Compound & Symmetry & Case & Method & Remark & Result \\
\hline
ordered Cd$_{0.25}$Hg$_{0.25}$Zn$_{0.5}$S & Cm & [010] axis strained uniaxially by -1.5% & DFT-r2SCAN & - & lattice constant a 14.74 Å; lattice constant b 3.904 Å; lattice constant c 6.992 Å; density 5.314 g/cm³; mean distance to the nearest neighbour 2.387 Å; shortest distance from S to its first shell of neighbours 2.320 Å \\
La6MnZnN2 & I4/mmm & -2.4% biaxial strain in the (110) plane & PBEsol+DMFT & - & largest lasting moment of a d shell in the paramagnet 3.622 μB; largest instantaneous moment of a d shell 3.741 μB \\
TaCo$_2$In intermetallic & Fm$\bar{3}$m & - & DFT (LDA) & - & density of states within about 0.2 eV of the Fermi level 0.940 states/eV per atom; mean Fermi velocity 2.127 10⁵ m/s; spin polarisation near the Fermi level -15.02 %; largest spin moment on one atom 0.673 μB \\
Sc2ZrSe4 & Cmmm & - & DFT (LDA) & doubtful: it includes the strain energy of another functional's geometry & formation energy -1.7 eV/atom \\